Calculated properties

[WC] InAl2AsSb2 (Imm2, No. 44): bulk modulus = 55 GPa
[rVV10] NbSn3S8 (C2/m, No. 12): bulk modulus = 37 GPa
[PBEsol] Rh3Cu3S8 (R-3m, No. 166): bulk modulus = 118 GPa
[PBEsol] ordered Sr0.25Ca0.75ZrN2 (C2/m, No. 12): bulk modulus = 174 GPa
[N12] LiSnAs (R-3m, No. 166): bulk modulus = 39 GPa
[MACE-MPA-0 (machine-learned potential)] Y4CoAg (C2/c): bulk modulus = 47 GPa
[SevenNet-l3i5 (machine-learned potential)] Be2Zn3SSe4 (I-4m2, No. 119): bulk modulus = 70 GPa
[PBEsol] Ta5NbIn2 (I4/mmm): bulk modulus = 167 GPa
[PET-MAD-S 1.6 (machine-learned potential)] Sc3Pt3CuGe2 (P-62m, No. 189): bulk modulus = 139 GPa
[PET-OMat-S (machine-learned potential)] U3Fe2PtGa3 (P-6, No. 174): bulk modulus = 121 GPa
[rVV10] Bi2IBr5 (P1): bulk modulus = 13 GPa
[r²SCAN] CsK2Br3 (I4/mmm, No. 139): bulk modulus = 14 GPa
[r²SCAN] zinc blende CdS: bulk modulus = 61 GPa [expt.: CdS (P63mc): bulk modulus = 61.5 GPa]
[PET-MAD-S 1.6 (machine-learned potential)] PtPd2Ge4 (R-3m, No. 166): bulk modulus = 111 GPa
[PBEsol] Pb2Sb2O4ICl (Amm2): bulk modulus = 45 GPa
[PBEsol] Sr3Zn2Sn2 (Immm, No. 71): bulk modulus = 38 GPa
[SevenNet-0 (machine-learned potential)] NaLiTiF6 (P312, No. 149): bulk modulus = 49 GPa
[PET-OMat-S (machine-learned potential)] SrCaCdP2 (Cmc2_1, No. 36): bulk modulus = 45 GPa
[EAM (force field)] CoNi3Cu2 (P4mm, No. 99): bulk modulus = 158 GPa
[vdW-DF-cx] ordered Cs0.5Rb0.5HCl2 (I422, No. 97): bulk modulus = 15 GPa
[CHGNet 0.3.0 (machine-learned potential)] Mo2WAl3O12 (C2/m, No. 12): bulk modulus = 156 GPa
[PET-OMat-S (machine-learned potential)] CrRu3Pt2 (Pm, No. 6): bulk modulus = 276 GPa
[PET-OMat-S (machine-learned potential)] CaMg5Cu2 (Immm, No. 71): bulk modulus = 40 GPa
[PBEsol] KIrF6 (R-3m, No. 166): bulk modulus = 17 GPa